Calculated properties

## (11-20)-oriented YZrPSe surface in R3m, 7.5 Å thick
GGA-PBEsol results
density of states within about 0.2 eV of the Fermi level: 0.532 states/eV per atom